First-principles data

We ran r2SCAN on the antiphase boundary on (110) in cubic GaN (gallium nitride) (space group F-43m) (after sliding sideways from the ideal structure) (remark: not checked against measurements) and found that its fault energy is 3731 mJ/m². We ran r2SCAN on the I1 stacking fault on (0001) in hexagonal CSi (space group P6_3mc) (remark: not checked against measurements) and found that its fault energy is -29.1 mJ/m² and its fault energy before relaxation is -28.0 mJ/m². When the (111)-plane intrinsic stacking fault in a random GaAs0.25Sb0.75 solid solution with the zinc blende structure (without segregation) is calculated with HSE06 on r2SCAN geometries (remark: the same calculation in r2SCAN missed its lab check), the fault energy is 40.8 mJ/m². When the extrinsic stacking fault on (111) in cubic Pd (space group Fm-3m) is calculated with r2SCAN (remark: not checked against measurements), the fault energy is 158 mJ/m² and the fault energy before relaxation is 161 mJ/m². When the I2 stacking fault on (0001) in hexagonal Re (space group P6_3/mmc) (under 2% tensile biaxial strain in the plane) is calculated with PBEsol on r2SCAN geometries (remark: not checked against measurements), the fault energy is 218 mJ/m². When the extrinsic stacking fault on (111) in cubic Rh (space group Fm-3m) is calculated with RPBE on r2SCAN geometries (remark: not checked against measurements), the fault energy is 186 mJ/m². We ran RPBE on r2SCAN geometries on the intrinsic stacking fault on (111) in a random fcc Al0.917Cu0.083 alloy (without segregation) (remark: the same calculation in r2SCAN missed its lab check) and found that its fault energy is 154 mJ/m². When the inversion domain boundary of the type IDB* on (11-20) in hexagonal GaP (gallium phosphide) (space group P6_3mc) is calculated with PBEsol on r2SCAN geometries (remark: not checked against measurements), the fault energy is 283 mJ/m².